Computed values

one Co atom on free-standing monolayer GaSe with one Se vacancy in the upper face was studied in RPBE on r2SCAN+rVV10 geometries (remark: the same calculation in r2SCAN+rVV10 missed its lab check), where its depth of the deepest binding site below the free-atom energy (positive if bound) equals 4.38 eV, its transition-state energy for penetration relative to the free atom equals -1.79 eV, its energy at the most stable site relative to an adatom on the pristine sheet equals -2.75 eV and its transition-state energy for passing through the sheet, relative to an adatom on the pristine sheet equals -0.16 eV.
the reaction cyclo[CCH(O)CHCHCHCH2]* + O* → cyclo[CCH(O)CHCHCHCH]* + OH* on Rh(211) was studied in harmonic transition-state theory on rev-vdW-DF2 (remark: this method missed its lab check on barriers), where its log10 of the forward rate coefficient in s⁻¹ per surface site at 200 °C, for unit coverages of the reactants equals -0.2, its log10 of the forward rate coefficient in s⁻¹ per surface site at 300 °C, for unit coverages of the reactants equals 2.1, its log10 of the forward rate coefficient in s⁻¹ per surface site at 400 °C, for unit coverages of the reactants equals 3.7 and its lg(k_rev/s⁻¹) at 300 °C, site-normalised, unit coverages equals -2.0.
the reaction CH3CCH2* → CH2CCH2* + H* on Ni/Si-terminated NiSi(111) was studied in RPBE//rev-vdW-DF2 (remark: not checked against measurements), where its reaction energy relative to isolated adsorbed species, without coadsorbate interactions equals 0.36 eV.
Within HSE06 ΔSCF on r2SCAN geometries, an O atom (neighbours Ga at 1.82 Å (which has 4 O), Zn at 1.90 Å (4 O), Ga at 1.92 Å (3 O); 3.29 Å from the defect) at an O vacancy holding one H (charge -1; as H on metal; the missing O was bonded to 1 In and 2 Ga; nearest metals Ga at 1.7 Å, In at 1.8 Å, Ga at 2.3 Å, Ga at 3.2 Å and Ga at 3.3 Å) in amorphous InGaZnO_x (In/Ga/Zn molar ratio 1/4/1) (remark: not checked against measurements; a learned potential made the glass; metals trap two of the electrons, and in HSE06 such forms are almost never as stable as charge +1; without the cell's charged background, about 0.2 eV higher per unit of positive charge) is found to have a core-electron binding energy shift ΔCEBE of O 1s from the O mean in the defect-free film of -0.63 eV.
gaseous As(CF3)⁻ (doublet, anion of: (trifluoromethyl)arsenic) was studied in ωB97X-D3(BJ), where its zero-point energy equals 0.342 eV, its lowest harmonic vibrational frequency equals 143 cm-1 and its ω_max (harmonic) equals 1096 cm-1.
Within optB88-vdW//r2SCAN+rVV10, the reaction O-H* + Hf(NMe2)4 → O-Hf(NMe2)3* + HNMe2 (Hf(NMe2)4 = tetrakis(dimethylamido)hafnium) at a full inhibitor layer of bis(dimethylamino)dimethylsilane (bound by SiMe2(NMe2)2 + H* → SiC4H12N* + C2H7N; 1.7 per nm²) on amorphous HfO₂ surface with an OH density of 6.7 nm⁻² (1.19 nm² cell) (remark: not checked against measurements; includes a rearrangement of the surface; one patch of a glass that a learned potential made) is found to have a ΔE_rxn (separated reactants → adsorbed products) of -1.29 eV and an energy of the separated products relative to the separated reactants of -0.61 eV.
Within B2GP-PLYP-D3(BJ)//ωB97X-D3(BJ), the gas-phase ion-pair formation e⁻ + LaHCl2 → LaHCl⁺ + Cl⁻ + e⁻ (remark: not checked against measurements) is found to have a thermochemical threshold at 0 K of 7.58 eV.
Within r2SCAN+rVV10, Ge-doped rocksalt Zn₀.₆₇Mg₀.₃₃O with Ge on 2.08% of cation sites and charge-compensating cation vacancies on 2.08% (stress-free, one quasi-random Zn30Mg16GeO48 cell) is found to have an effective coordination number around Zn of 5.9, an average bond length of Zn of 2.122 Å, an effective coordination number around Mg of 5.9, an average bond length of Mg of 2.099 Å, an effective coordination number around Ge of 5.9 and an average bond length of Ge of 1.919 Å.
Within r2SCAN meta-GGA, a Ga atom (bonded to 4 O; 3.33 Å from the defect) at interstitial H (charge -1; as H on metal; nearest metals In at 1.8 Å, Ga at 2.7 Å, In at 2.9 Å, Ga at 3.3 Å and Ga at 3.7 Å) in amorphous InGaZnO_x (In/Ga/Zn molar ratio 2/2/1) (remark: not checked against measurements; a learned potential made the glass; usually not the lowest form at this charge; includes a lasting rearrangement of the glass; without the cell's charged background, about 0.2 eV higher per unit of positive charge; with the core hole its sign may differ) is found to have a ΔEB(Ga 1s, initial state) with respect to the pristine-film Ga average of 0.09 eV and an initial-state ΔBE(Ga 1s) vs. the same atom without the defect of 0.01 eV.
Within transition-state theory on ωB97M-V//r2SCAN+rVV10, the reaction O-H* + AlMe3 → O-AlMe2* + CH4 (AlMe3 = trimethylaluminium) on methylated amorphous SiO₂ with 2.8 Si-CH₃/nm² and 1.4 OH/nm² (model of SiOCH) (1.45 nm² cell, gas at 10 Pa) (remark: r2SCAN+rVV10 missed its lab check on sticking probabilities; one patch of a glass that a learned potential made; the slab may have a lower form) is found to have a log10 of the net rate per site in s⁻¹ at 150 °C, ignoring competing reactions of 4.3, a log10 of the net rate per site in s⁻¹ at 250 °C, ignoring competing reactions of 3.6, a log10 of the net rate per site in s⁻¹ at 350 °C, ignoring competing reactions of 2.9 and a log10 of the net rate per site in s⁻¹ at 450 °C, ignoring competing reactions of 2.4.
Li₂Rh₃B₂ in Pbam, orthorhombic (r2SCAN structure, axes c < a < b) was studied in PBEsol + Boltzmann transport with a constant relaxation time (remark: the same calculation in r2SCAN missed its lab check on Hall coefficients for a constant mean free path; the mean Hall coefficient's sign depends on the scattering that is assumed), where its low-field ordinary Hall constant at 295 K for a field applied along the a direction (positive if hole-like) equals 5.46 ×10⁻¹⁰ m³/C, its normal Hall coefficient at 295 K (low field along b, negative for n-type conduction) equals 3.51 ×10⁻¹⁰ m³/C, its low-field ordinary Hall coefficient RH at 295 K for B ∥ c equals -10.0 ×10⁻¹⁰ m³/C and its ordinary Hall effect (OHE) coefficient averaged over orientations at 295 K (weak field, negative for electrons) equals -0.358 ×10⁻¹⁰ m³/C.
A Zn atom (neighbours O at 1.92, 1.93 and 2.02 Å; H at 1.87 Å; nearest metal Ga at 2.93 Å; 1.87 Å from the defect) at an O vacancy holding one H (charge +1; as H on metal; the missing O was bonded to 2 In and 2 Zn; nearest metals Zn at 1.9 Å, In at 2.0 Å, In at 2.4 Å, Zn at 2.5 Å and Zn at 3.8 Å) in amorphous InGaZnO₄ was studied in HSE06 on r2SCAN geometries (remark: such values missed their lab check; a learned potential made the glass; the sign means little, as η is near 1), where its C_Q(⁶⁷Zn) equals -28.7 MHz and its asymmetry parameter η of the electric field gradient tensor equals 0.92.
Within r2SCAN + SOC + Boltzmann transport with a constant relaxation time, ZrAu₃ in Pmmn, orthorhombic (r2SCAN structure, axes a < c < b) (remark: the same calculation in r2SCAN missed its lab check on Hall coefficients for a constant mean free path; the mean Hall coefficient's sign depends on the scattering that is assumed; so anisotropic that a polycrystal's value can lie far from the mean) is found to have a low-field ordinary Hall constant at 295 K for a field applied along the a direction (positive if hole-like) of -3.09 ×10⁻¹⁰ m³/C, a normal Hall coefficient at 295 K (low field along b, negative for n-type conduction) of -1.13 ×10⁻¹⁰ m³/C, a low-field ordinary Hall coefficient RH at 295 K for B ∥ c of -0.968 ×10⁻¹⁰ m³/C and an ordinary Hall effect (OHE) coefficient averaged over orientations at 295 K (weak field, negative for electrons) of -1.73 ×10⁻¹⁰ m³/C.
the gas-phase dissociative ionization e⁻ + InCl2(dmae) → InCl2⁺ + dmae + 2 e⁻ (dmae: 2-dimethylaminoethoxo) was studied in r2SCAN-D4//ωB97X-D3(BJ) (remark: not checked against measurements), where its thermochemical threshold at 0 K equals 11.81 eV.
the reaction SiH2N(C(CH3)(NCH(CH3)2))(CH(CH3)2)* → SiHN(C(CH3)(NCH(CH3)2))(CH(CH3)2)* + H* on Co/Si-terminated CoSi2(110) was studied in optB88-vdW//rev-vdW-DF2 (remark: the same calculation in rev-vdW-DF2 missed its lab check), where its activation energy from the adsorbed reactant equals 0.31 eV.
Within r2SCAN+rVV10, a stack of α-In2Se3-type Ga2Se3 (fourfold side up), α-In2Se3-type Ga2Se3 (fourfold side down) and α-In2Se3-type Ga2Se3 (fourfold side up) (bottom to top) in AcBbA BcCaB CbAaC stacking (sites lettered from the bottom, anions in capitals) (remark: not checked against measurements) is found to have a layer 2 character of the conduction-band minimum (bottom layer = 1) of 44 % and a layer 3 character of the conduction-band minimum (bottom layer = 1) of 20 %.
Ti at the Σ7(321)[1̄11] symmetric tilt GB in bcc Mo (substituting for Mo, 5.38 solute atoms per nm²) was studied in r2SCAN + Landauer transport (remark: this method missed its lab check on pure metals' clean boundaries; the solute hardly binds there; the solute's site lies off the boundary plane; the solute changed the boundary's structure; may not be converged), where its ΔRA relative to the clean boundary equals 0.149 fΩ m², its RA product equals 0.915 fΩ m², its ⟨R⟩, average electron reflection probability equals 52.2 % and its Landauer conductance divided by cross-sectional area equals 0.5700 ×10¹⁵ S/m².
the reaction WH2Cp2* + H* → WHCp2* + H2* on W(110) was studied in rev-vdW-DF2 (remark: this method puts whole depositions too far uphill), where its reaction energy relative to isolated adsorbed species, without coadsorbate interactions equals 0.87 eV.
the gas-phase ion-pair formation e⁻ + ReOF4 → ReOF3⁺ + F⁻ + e⁻ was studied in B2GP-PLYP-D3(BJ)//ωB97X-D3(BJ) (remark: not checked against measurements), where its thermochemical threshold at 0 K equals 10.93 eV.
Within DFT (PBEsol), Cl at the coincidence interface of Rh(111) with bcc Ta(110) (one solute atom per 0.75 nm², matched at 6:5 surface cells, rotated by 19.5°, Ta strained by -0.4% and -2.4%) (remark: not checked against measurements; an idealized interface, with no sites tried inside the Ta) is found to have a segregation energy at the most stable site, relative to a substitutional site in bulk Rh (negative = favorable segregation) of -0.90 eV.
GaCl₃ adsorbate on non-crystalline Al₂O₃ with an areal density of 7.2 OH groups per nm² (coverage 0.90 per nm², intact) was studied in r2SCAN+rVV10 in VASP (remark: not checked against measurements; one small patch, and a learned potential made the glass; counts from the monomer, though the vapour can be largely dimers; the surface is metastable, as it has a lower form; a bond of the surface opens), where its adsorption energy, defined as E(adsorbate/surface) − E(surface) − E(free adsorbate) equals -2.25 eV.
Within HSE06 hybrid DFT, C on Ti's site in tetragonal BaTiO3 in P4mm (remark: the perfect host is probably unstable at 0 K; this charge state isn't settled) is found to have a d_min(C–O), q = +4 of 1.28 Å, a displacement of C from the lattice site in charge state +4 of 1.01 Å, a d_min(C–O), q = +3 of 1.29 Å, a displacement of C from the lattice site in charge state +3 of 0.97 Å, a d_min(C–O), q = 0 of 1.27 Å and a displacement of C from the lattice site in charge state 0 of 0.92 Å.
the gas-phase reaction ZnH(OEt) → ZnH2 + MeCHO was studied in transition-state theory on ωB97M-V//PBE0-D3(BJ) (remark: not checked against measurements), where its log10 k∞ (s⁻¹) at 200 °C equals -2.6, its log10 k∞ (s⁻¹) at 300 °C equals 0.2 and its log10 k∞ (s⁻¹) at 400 °C equals 2.2.
Within HSE06 on r2SCAN+rVV10 geometries, wurtzite Al₀.₆₇Sc₀.₃₃N alloyed with B at 8.33% of the cation sites ((0001) film at 0% biaxial strain, one quasi-random Al28Sc16B4N48 cell, lowest unconstrained path found for polarization reversal in 48 formula units) (remark: not checked against measurements) is found to have a ferroelectric switching barrier of 48.4 meV per formula unit.
Within B2GP-PLYP-D3(BJ)//ωB97X-D3(BJ), dissociative electron attachment to gas-phase GaHF₂ yielding H⁻ and GaF₂ (remark: not checked against measurements) is found to have a thermochemical threshold at 0 K of 2.82 eV.
the aqueous conversion of [Hf(C4H3O6)(OH)3(H2O)]²⁻ (distorted octahedral, singlet, ligand bound by 1 alcohol O and 1 carboxyl O, protonated at alcohol O) to [Hf(C4H3O6)(OH)3]²⁻ (octahedral, singlet, ligand bound by 1 alcohol O and 2 carboxyl O, protonated at alcohol O) (balanced by liquid water; ligand, in any protonation state: L-tartrate) was studied in ωB97M-V/SMD//B3LYP-D4 with no outer waters (remark: not checked against measurements), where its Gibbs energy change under standard-state conditions at 25 °C equals -18.8 kJ mol⁻¹.
an O vacancy close to the interface of a HfO₂/SiO₂ gate stack on Si₀.₇₅Ge₀.₂₅(001) biaxially strained to match Si (0.7 Å into the amorphous SiO2 from interface 1, the upper (001) face of Si0.75Ge0.25 against SiO2, total charge 0, reaction: Si-Si + H2 → Si-H + H-Si) was studied in RPBE (remark: one path at one site in one model; the reactants have a lower arrangement; not checked against measurements), where its activation energy of the forward reaction equals 1.08 eV and its energy change of the reaction (products minus reactants) equals -1.15 eV.
a free pair of neutral cadmium and tungsten atoms (lowest electronic state found, classical scattering by the repulsive part of the potential, Cd striking W at rest, by laboratory energy) was studied in scalar-relativistic r2SCAN (remark: not checked against measurements), where its nuclear contribution to the stopping cross section at 161 eV equals 408 eV Å², its nuclear contribution to the stopping cross section at 483 eV equals 787 eV Å², its nuclear contribution to the stopping cross section at 1611 eV equals 1530 eV Å² and its nuclear contribution to the stopping cross section at 4834 eV equals 2600 eV Å².
a free pair of neutral aluminum and rhodium atoms (lowest electronic state found, head-on collision, by centre-of-mass energy) was studied in scalar-relativistic CCSD(T) (remark: not checked against measurements), where its closest-approach distance at 1000 eV equals 0.518 Å and its closest-approach distance at 3000 eV equals 0.3482 Å.
Within r2SCAN+rVV10, wurtzite Zn₀.₆₇Mg₀.₃₃O with Li on 8.33% of the cation sites and compensating vacancies on 4.17% of the O sites (stress-free, one quasi-random Zn28Mg16Li4O46 cell) (remark: not checked against measurements) is found to have an a-axis lattice parameter of 3.251 Å and a c lattice parameter of 5.142 Å.
Within detailed balance with unit sticking on rev-vdW-DF2, CH₄ on Al-terminated Al₃Ti(110) (remark: this method missed its lab check on binding energies) is found to have a log₁₀ of the desorption rate coefficient in s⁻¹ at 200 °C of 11.5, a log₁₀ of the desorption rate coefficient in s⁻¹ at 300 °C of 11.6 and a log₁₀ of the desorption rate coefficient in s⁻¹ at 400 °C of 11.6.
Within harmonic transition-state theory on rev-vdW-DF2, the dissociation of IrO(acac)* into Ir(acac)* and O* on Ir(211) (acac: acetylacetonate) (remark: this method missed its lab check on barriers; the barrier may be too low, as DFT didn't follow the whole path) is found to have a log10 k_fwd (s⁻¹) at 200 °C of 6.9, a log10 k_fwd (s⁻¹) at 300 °C of 8.0, a log10 k_fwd (s⁻¹) at 400 °C of 8.7 and a lg(k_rev/s⁻¹) at 300 °C, site-normalised, unit coverages of 4.6.